Simulation summary

Within r²SCAN+rVV10, the reaction Si-O + HBr → Si-Br + H-O of one molecule with one Si-O bond in vitreous Si$_2$N$_2$O (one bond chosen for a low TS, 1.62 Å long, coordination 2 O + 2 N at the attacked Si and 2 Si at the leaving O, angle at that O 120°) (remark: not checked against measurements; a learned potential made the glass) is found to have an energy of the unreacted molecule adjacent to the bond vs. the isolated molecule and guest-free glass of 0.42 eV.

Within rev-vdW-DF2 on r²SCAN+rVV10 geometries, the reaction Si-O + H2O → Si-OH + H-O of one molecule with one Si-O bond in vitreous Zn$_2$SiO$_4$ (at a representative 1.65 Å Si–O bond, with the attacked Si coordinated by 4 O, and the leaving O by 1 Si and 2 Zn at 117° and 134° to that bond) (remark: not checked against measurements; a learned potential made the glass; other bonds change too; the search is unsure in glasses with a metal) is found to have an energy of the unreacted molecule adjacent to the bond vs. the isolated molecule and guest-free glass of -0.37 eV.

The reaction Si-O + H2 → Si-H + H-O of one molecule with one Si-O bond in amorphous SiO2 (at one 1.63 Å bond picked as typical, with the attacked Si bonded to 4 O, and the leaving O to 2 Si at an angle of 128° to the bond) was studied in rev-vdW-DF2 on r²SCAN+rVV10 geometries (remark: not checked against measurements; a learned potential made the glass), where its energy of the unreacted molecule adjacent to the bond vs. the isolated molecule and guest-free glass equals -0.14 eV.

Within r²SCAN on r²SCAN+rVV10 geometries, the reaction Si-C + HF → Si-F + H-C of one molecule with one Si-C bond in hydrogenated amorphous silicon carbonitride (SiCN:H) with 21% H (modelled as Si46N32C26H28) (at one 2.03 Å bond picked for a low transition state, with the attacked Si bonded to 2 N and 2 C, and the leaving C to 4 Si at angles of 112°, 121° and 131° to the bond) (remark: not checked against measurements; the glass is a bond-switching model; this glass's gap and easiest reactions may be those of defects) is found to have an energy of the unreacted molecule adjacent to the bond vs. the isolated molecule and guest-free glass of 0.05 eV.

The reaction Hf-O + H2O → Hf-OH + H-O of one molecule with one Hf-O bond in amorphous HfAl2O5 (at one 2.07 Å bond picked for a low transition state, with the attacked Hf bonded to 7 O, and the leaving O to 2 Al and 1 Hf at angles of 103° and 104° to the bond) was studied in r²SCAN+rVV10 (remark: not checked against measurements; a learned potential made the glass; other bonds change too; the search is unsure in glasses with a metal; includes a lasting rearrangement of the glass), where its energy of the unreacted molecule adjacent to the bond vs. the isolated molecule and guest-free glass equals -0.43 eV.

Within PBE0-D3(BJ) on r²SCAN+rVV10 geometries, the reaction P-O + H2O → P-OH + H-O of one molecule with one P-O bond in borophosphosilicate glass with three B and two P to 14 Si (modelled as Si28B6P4O75) (at one 1.58 Å bond picked for a low product, with the attacked P bonded to 4 O, and the leaving O to 1 P and 1 Si at an angle of 122° to the bond) (remark: not checked against measurements; the glass is a bond-switching model) is found to have an energy of the unreacted molecule adjacent to the bond vs. the isolated molecule and guest-free glass of -0.49 eV.

The reaction Si-H + HF → Si-F + H2 of one molecule with one Si-H bond in hydrogenated amorphous silicon nitride (a-SiN:H, 20 at.% H, Si$_{44}$N$_{62}$H$_{26}$ supercell) (at one bond of length 1.48 Å chosen for a low saddle-point energy, nearest-neighbour distances of the attacked Si 1.48 Å (H) and 1.71, 1.76, 1.79 Å (N), leaving H coordinated to 1 Si) was studied in r²SCAN+rVV10 (remark: not checked against measurements; the glass is a bond-switching model), where its energy of the unreacted molecule adjacent to the bond vs. the isolated molecule and guest-free glass equals -0.93 eV.

The reaction Si-O + H2 → Si-H + H-O of one molecule with one Si-O bond in organosilicate glass (SiCOH) with 25% of its bridges as Si-CH$_2$-Si (Si$_{32}$C$_{16}$O$_{48}$H$_{32}$ model) (one bond chosen for a low TS, 1.63 Å long, coordination 3 O + 1 C at the attacked Si and 2 Si at the leaving O, angle at that O 127°) was studied in r²SCAN+rVV10 (remark: not checked against measurements; the glass is a bond-switching model), where its energy of the unreacted molecule adjacent to the bond vs. the isolated molecule and guest-free glass equals -0.07 eV.

Within PBE0-D3(BJ) on r²SCAN+rVV10 geometries, the reaction Si-O + HCl → Si-Cl + H-O of one molecule with one Si-O bond in amorphous Si-O-C network in which 9% of the atoms are C and none are H (model stoichiometry Si$_{42}$C$_{10}$O$_{64}$) (representative scissile bond of 1.66 Å, attacked Si center bearing 3 O and 1 C, departing O 2-fold coordinated by Si with a bond angle of 129°) (remark: not checked against measurements; the glass is a bond-switching model) is found to have an energy of the unreacted molecule adjacent to the bond vs. the isolated molecule and guest-free glass of -0.43 eV.

The reaction Si-Si + HF → Si-F + H-Si of one molecule with one Si-Si bond in hydrogenated amorphous silicon carbide (SiC:H) with 42% H (modelled as Si40C44H60) (at one 2.48 Å bond picked as typical, with the attacked Si bonded to 3 C and 1 Si, and the leaving Si to 3 C and 1 Si at angles of 99°, 107° and 110° to the bond) was studied in r²SCAN+rVV10 (remark: not checked against measurements; the glass is a bond-switching model), where its energy of the unreacted molecule adjacent to the bond vs. the isolated molecule and guest-free glass equals -0.43 eV.

The reaction P=O + H2O → P(OH)-OH of one molecule with one P=O bond in phosphorus-doped oxide (PSG) with 1 P per 8 Si (Si$_{32}$P$_4$O$_{74}$ cell) (one reaction site chosen for a low transition state: 1.45 Å double bond, attacked P 4-fold coordinated by O, doubly bonded O coordinated to 1 P) was studied in r²SCAN+rVV10 (remark: not checked against measurements; the glass is a bond-switching model), where its energy of the unreacted molecule adjacent to the bond vs. the isolated molecule and guest-free glass equals -0.58 eV.

Within r²SCAN+rVV10, the reaction Al-N + H2O → Al-OH + H-N of one molecule with one Al-N bond in amorphous Al3O3N (at one 1.82 Å bond picked as typical, with the attacked Al bonded to 2 O and 2 N, and the leaving N to 4 Al at angles of 106°, 115° and 127° to the bond) (remark: not checked against measurements; a learned potential made the glass; other bonds change too; the search is unsure in glasses with a metal) is found to have an energy of the unreacted molecule adjacent to the bond vs. the isolated molecule and guest-free glass of 0.30 eV.

Within r²SCAN on r²SCAN+rVV10 geometries, the reaction Si-H + H2S → Si-SH + H2 of one molecule with one Si-H bond in hydrogenated amorphous silicon carbonitride (a-SiCN:H, 39 at.% H, Si$_{36}$N$_{22}$C$_{28}$H$_{54}$ cell) (at one 1.49 Å bond picked as typical, with the attacked Si bonded to H at 1.49, N at 1.73, N at 1.78 and C at 1.95 Å, and the leaving H to 1 Si) (remark: not checked against measurements; the glass is a bond-switching model) is found to have an energy of the unreacted molecule adjacent to the bond vs. the isolated molecule and guest-free glass of -0.19 eV.

The reaction Si-CH3 + H2O → Si-OH + CH4 of one molecule with one Si-CH3 bond in OSG (SiCOH) with two methyl groups per three Si atoms (modeled as Si$_{27}$C$_{18}$O$_{45}$H$_{54}$) (attack on Si bonded to 3 O and 1 C, cleaving one typical 1.84 Å bond to C that carries 3 H and 1 Si, at 109°, 110° and 113° to that bond) was studied in rev-vdW-DF2 on r²SCAN+rVV10 geometries (remark: not checked against measurements; the glass is a bond-switching model), where its energy of the unreacted molecule adjacent to the bond vs. the isolated molecule and guest-free glass equals -0.30 eV.

Within PBE0-D3(BJ) on r²SCAN+rVV10 geometries, the reaction Si-Si + HF → Si-F + H-Si of one molecule with one Si-Si bond in a-SiO_x with x = 1.5 (simulation cell: Si$_{44}$O$_{66}$) (at one 2.34 Å bond picked as typical, with the attacked Si bonded to 2 O and 2 Si, and the leaving Si to 4 Si at angles of 96°, 97° and 104° to the bond) (remark: not checked against measurements; the glass is a bond-switching model) is found to have an energy of the unreacted molecule adjacent to the bond vs. the isolated molecule and guest-free glass of 0.01 eV.

Within r²SCAN+rVV10, the reaction Si-O + NH3 → Si-NH2 + H-O of one molecule with one Si-O bond in amorphous SiO2 with one OH group to six Si (modelled as Si36O75H6) (at one 1.62 Å bond picked for a low product, with the attacked Si bonded to 4 O, and the leaving O to 2 Si at an angle of 152° to the bond) (remark: not checked against measurements; the glass is a bond-switching model) is found to have an energy of the unreacted molecule adjacent to the bond vs. the isolated molecule and guest-free glass of -0.83 eV.

The reaction Ta-O + H2 → Ta-H + H-O of one molecule with one Ta-O bond in amorphous Ta2O5 (at one 2.02 Å bond picked as typical, with the attacked Ta bonded to 6 O, and the leaving O to 2 Ta at an angle of 167° to the bond) was studied in r²SCAN on r²SCAN+rVV10 geometries (remark: not checked against measurements; a learned potential made the glass; the search is unsure in glasses with a metal), where its energy of the unreacted molecule adjacent to the bond vs. the isolated molecule and guest-free glass equals 0.07 eV.

Within rev-vdW-DF2 on r²SCAN+rVV10 geometries, the reaction C=C + H2O → C(OH)-CH of one molecule with one C=C bond in hydrogenated amorphous carbon (a-C:H) with 36% H (modelled as C96H54) (at one 1.34 Å bond picked as typical, with the attacked C bonded to 1 H and 2 C, and the double bond's other C to 3 C at angles of 117° and 126° to the bond) (remark: not checked against measurements; the glass is a bond-switching model) is found to have an energy of the unreacted molecule adjacent to the bond vs. the isolated molecule and guest-free glass of 0.41 eV.

The reaction Ti-O + H2O → Ti-OH + H-O of one molecule with one Ti-O bond in vitreous SrTiO$_3$ (Ti–O scission at a site chosen as representative, 1.78 Å bond, target Ti bound to 4 O, leaving-group O shared by 1 Ti and 3 Sr at 99°, 108° and 133° to the cleaved bond) was studied in r²SCAN+rVV10 (remark: not checked against measurements; a learned potential made the glass; other bonds change too; the search is unsure in glasses with a metal), where its energy of the unreacted molecule adjacent to the bond vs. the isolated molecule and guest-free glass equals -0.73 eV.

The reaction Si-O + HF → Si-F + H-O of one molecule with one Si-O bond in organosilicate glass (SiCOH) with one methyl group to three Si (modelled as Si30C10O55H30) (at one 1.63 Å bond picked for a low transition state, with the attacked Si bonded to 4 O, and the leaving O to 2 Si at an angle of 127° to the bond) was studied in r²SCAN on r²SCAN+rVV10 geometries (remark: not checked against measurements; the glass is a bond-switching model), where its energy of the unreacted molecule adjacent to the bond vs. the isolated molecule and guest-free glass equals -0.45 eV.

The reaction Si-N + H2 → Si-H + H-N of one molecule with one Si-N bond in a-SiOCN (11 at.% H, Si$_{40}$O$_{40}$N$_{18}$C$_{10}$H$_{14}$ supercell) (attack on one representative Si center with 1 O, 2 N and 1 C neighbors, breaking its 1.77 Å bond to the N that bridges 3 Si at 107° and 122° to that bond) was studied in rev-vdW-DF2 on r²SCAN+rVV10 geometries (remark: not checked against measurements; the glass is a bond-switching model), where its energy of the unreacted molecule adjacent to the bond vs. the isolated molecule and guest-free glass equals 1.36 eV.

The reaction Hf-N + NH3 → Hf-NH2 + H-N of one molecule with one Hf-N bond in vitreous Hf$_2$Si$_2$O$_5$N$_2$ (at one 2.01 Å bond picked for a low transition state and for a low product, with the attacked Hf bonded to 4 O and 2 N, and the leaving N to 2 Si and 1 Hf at angles of 121° and 138° to the bond) was studied in r²SCAN on r²SCAN+rVV10 geometries (remark: not checked against measurements; a learned potential made the glass; other bonds change too; the search is unsure in glasses with a metal), where its energy of the unreacted molecule adjacent to the bond vs. the isolated molecule and guest-free glass equals -1.14 eV.

Within r²SCAN+rVV10, the reaction Si-N + HF → Si-F + H-N of one molecule with one Si-N bond in a-SiBCN (8 at.% H, Si$_{28}$B$_{24}$N$_{54}$C$_8$H$_{10}$ supercell) (single bond of length 1.86 Å chosen for a low saddle-point energy, nearest neighbours 3 N and 1 C for the attacked Si and 3 Si for the leaving N, angles to the bond at the latter 107° and 119°) (remark: not checked against measurements; the glass is a bond-switching model; this glass's gap and easiest reactions may be those of defects) is found to have an energy of the unreacted molecule adjacent to the bond vs. the isolated molecule and guest-free glass of -0.91 eV.

Within PBE0-D3(BJ) on r²SCAN+rVV10 geometries, the reaction Si-F + HBr → Si-Br + HF of one molecule with one Si-F bond in fluorosilicate glass (SiOF) with 7% F (modelled as Si36F8O68) (at one 1.59 Å bond picked for a low transition state, with the attacked Si bonded to 1 F and 3 O, and the leaving F to 1 Si) (remark: not checked against measurements; the glass is a bond-switching model) is found to have an energy of the unreacted molecule adjacent to the bond vs. the isolated molecule and guest-free glass of -0.22 eV.

The reaction Si-H + HF → Si-F + H2 of one molecule with one Si-H bond in amorphous Si:H at 10 at.% H concentration (cell composition H$_{12}$Si$_{108}$) (at one 1.49 Å bond picked for a low transition state, with the attacked Si bonded to H at 1.49, H at 1.49, Si at 2.30 and Si at 2.30 Å, and the leaving H to Si at 1.49 Å, the 1st of 2 such) was studied in rev-vdW-DF2 on r²SCAN+rVV10 geometries (remark: not checked against measurements; a learned potential made the glass; some cells of the glass have a lower form), where its energy of the unreacted molecule adjacent to the bond vs. the isolated molecule and guest-free glass equals -0.40 eV.

Within PBE0-D3(BJ) on r²SCAN+rVV10 geometries, the reaction Al-O + HBr → Al-Br + H-O of one molecule with one Al-O bond in vitreous Al$_2$O$_3$ (one bond chosen as representative, 1.74 Å long, coordination 4 O at the attacked Al and 3 Al at the leaving O, angles to the bond at that O 114° and 116°) (remark: not checked against measurements; a learned potential made the glass; other bonds change too; the search is unsure in glasses with a metal) is found to have an energy of the unreacted molecule adjacent to the bond vs. the isolated molecule and guest-free glass of 1.42 eV.

Within rev-vdW-DF2 on r²SCAN+rVV10 geometries, the reaction La-O + H2O → La-OH + H-O of one molecule with one La-O bond in vitreous LaAlO$_3$ (attack at the La of one LaO8 unit, on a typical 2.48 Å bond whose leaving O is shared by 4 La at 94°, 98° and 147° to it) (remark: not checked against measurements; a learned potential made the glass; other bonds change too; the search is unsure in glasses with a metal) is found to have an energy of the unreacted molecule adjacent to the bond vs. the isolated molecule and guest-free glass of -0.08 eV.

The reaction Ti-O + H2O → Ti-OH + H-O of one molecule with one Ti-O bond in vitreous TiO$_2$ (one bond chosen as representative, 1.92 Å long, coordination 6 O at the attacked Ti and 3 Ti at the leaving O, angles to the bond at that O 97° and 155°) was studied in r²SCAN+rVV10 (remark: not checked against measurements; a learned potential made the glass; other bonds change too; the search is unsure in glasses with a metal), where its energy of the unreacted molecule adjacent to the bond vs. the isolated molecule and guest-free glass equals 0.33 eV.

The reaction Si-O + H2 → Si-H + H-O of one molecule with one Si-O bond in vitreous HfSiO$_4$ (at a representative 1.65 Å Si–O bond, with the attacked Si coordinated by 4 O, and the leaving O by 1 Si and 2 Hf at 95° and 127° to that bond) was studied in rev-vdW-DF2 on r²SCAN+rVV10 geometries (remark: not checked against measurements; a learned potential made the glass; the search is unsure in glasses with a metal), where its energy of the unreacted molecule adjacent to the bond vs. the isolated molecule and guest-free glass equals -0.03 eV.

The reaction Zr-O + H2 → Zr-H + H-O of one molecule with one Zr-O bond in amorphous ZrO2 (at one 2.12 Å bond picked as typical, with the attacked Zr bonded to 7 O, and the leaving O to 3 Zr at angles of 107° and 108° to the bond) was studied in r²SCAN+rVV10 (remark: not checked against measurements; a learned potential made the glass; the search is unsure in glasses with a metal), where its energy of the unreacted molecule adjacent to the bond vs. the isolated molecule and guest-free glass equals 1.24 eV.